MnAl2GeO6 (R3) (at the lattice parameters of MnAl2SnO6) was studied in evGW0@r2SCAN, where its calculated band gap equals 4.41 eV.
Cu3Co4Si (I4/mmm) was studied in PET-OMat-S (machine-learned potential), where its K_0 equals 177 GPa.
Within EAM (force field), ZrPd2Cu (I4/mmm) (-1.5% biaxial strain in the (110) plane) (remark: doubtful: it relaxed to a cell whose proportions differ from the given one's by over 8%) is found to have a strain energy of 5.632 meV per atom and a half-trace of the in-plane stress tensor (compression negative) of -3.767 GPa.
Within PET-OMat-S (machine-learned potential), MgTiRh4Zn2 (I-4m2) is found to have a volume per atom of 14.3 Å³/atom.
ordered AgCl0.5I0.5 (P3m1) (uniaxial strain ∥ [11-20]: +1.5%) was studied in PET-OMAD-S (machine-learned potential), where its volume per atom equals 29.6 Å³/atom.
Within SevenNet-0 (machine-learned potential), K2NaP (P63/mmc) (remark: without LO-TO splitting) is found to have a highest Γ-point phonon frequency of 172 cm^-1.
Si2S3 (R-3) (at the lattice parameters of Ge2S3) was studied in vdW-DF2, where its calculated band gap equals 0.49 eV.
BaCr3O4 (Cmmm) was studied in DFT (PBEsol) (remark: not the ground state), where its mean density of states in a window of roughly ±0.2 eV centred on E_F equals 0.712 states/eV per atom, its spin polarization near the Fermi level equals 59.11 % and its largest atomic spin magnetic moment equals 3.201 μB.